Simulation summary

[MACE-MPA-0 (machine-learned potential)] monoclinic SrTcO3 in C2/m, (100) slab, 6.1-Å-thick slab: surface energy σ = 0.59 J/m^2